Computed values

compound, symmetry, system, method, result
Bi2Ge3Se6, R3m, electrons, HSE06 + spin-orbit coupling, "S (600 K, doping 1e+18 cm⁻³) -7 μV/K; S (600 K, doping 1e+19 cm⁻³) -7 μV/K; S (600 K, doping 1e+20 cm⁻³) -8 μV/K; S (600 K, doping 1e+21 cm⁻³) -21 μV/K"
Al₇Ca₆O₁₆, I-43d, 2p3/2 core orbital of aluminum, HSE06, binding energy with respect to EF 75.04 eV
CdBeS2, Pmc21, -, r2SCAN, centroid of the Cd-projected phonon DOS 105 1/cm; centroid of the Be-projected phonon DOS 449 1/cm; centroid of the S-projected phonon DOS 267 1/cm
Bi₂Pb₂Se₅, P-3m1, -, r2SCAN+rVV10, centroid of the Pb-projected phonon DOS 61 1/cm; centroid of the Bi-projected phonon DOS 71 1/cm; centroid of the Se-projected phonon DOS 117 1/cm
CoMnWO6, P-31c, at 600 K, r2SCAN+U, cubic anharmonic force as a percentage of the harmonic force at classical thermal displacements 20; Γ_4ph as a percentage of Γ_total for heat-carrying phonons 9; Wigner coherence term as a percentage of total κL 15
SnZnMgSe₄, I-4, at 600 kelvin, r2SCAN+rVV10, cubic anharmonic force as a percentage of the harmonic force at classical thermal displacements 28; Γ_4ph as a percentage of Γ_total for heat-carrying phonons 15; Wigner coherence term as a percentage of total κL 4
Ti₂Cs₃Br₉, Cmc2₁, -, r2SCAN+U+rVV10 and HSE06, total (electronic + ionic) dielectric constant 7.0
ULaO₂Cl₂, P4mm, -, r2SCAN+U, high-frequency edge of the phonon DOS 531 1/cm; highest LO phonon frequency at Γ 529 1/cm; DOS-weighted average phonon frequency ωav 214 1/cm; Debye temperature θD from the average phonon frequency 410 K; maximum phonon gap width Δω_max 0 1/cm; zero-point energy 39.8 meV atom⁻¹